Simulation summary

## Al substituting for Ti at the Σ5 (310)[001] symmetric tilt grain boundary in rock-salt TiN, Ti substitutional site, 1.1 Å off the boundary plane, 1 solute/0.57 nm²
r²SCAN results
remark: not checked against measurements
segregation energy from a substitutional site in bulk TiN (negative if bound): 0.08 eV